compound; case; method; remark; result
isolated neutral As–As atom pair; lowest electronic state found, classical scattering by the repulsive part of the potential, by centre-of-mass energy; scalar-relativistic CCSD(T); not checked against measurements; "momentum-transfer cross section at 100 eV 3.91 Å²; momentum-transfer cross section at 300 eV 2.44 Å²"
C + V system (two neutral atoms in free space); lowest electronic state found, classical scattering by the repulsive part of the potential, by centre-of-mass energy; scalar-relativistic MP2; not checked against measurements; "momentum-transfer cross section at 100 eV 1.85 Å²; momentum-transfer cross section at 300 eV 1.08 Å²; momentum-transfer cross section at 1000 eV 0.479 Å²; momentum-transfer cross section at 3000 eV 0.191 Å²"
C + Hf system (two neutral atoms in free space); lowest electronic state found, classical scattering by the repulsive part of the potential, by centre-of-mass energy; scalar-relativistic CCSD(T); "not checked against measurements; less sure, as one determinant describes the pair poorly"; "momentum-transfer cross section at 100 eV 2.56 Å²; momentum-transfer cross section at 300 eV 1.55 Å²; momentum-transfer cross section at 1000 eV 0.774 Å²; momentum-transfer cross section at 3000 eV 0.362 Å²"
an isolated pair of neutral Zn and Ga atoms; lowest electronic state found, classical scattering by the repulsive part of the potential, by centre-of-mass energy; scalar-relativistic PBE0; not checked against measurements; "momentum-transfer cross section at 100 eV 3.63 Å²; momentum-transfer cross section at 300 eV 2.31 Å²; momentum-transfer cross section at 1000 eV 1.25 Å²; momentum-transfer cross section at 3000 eV 0.630 Å²"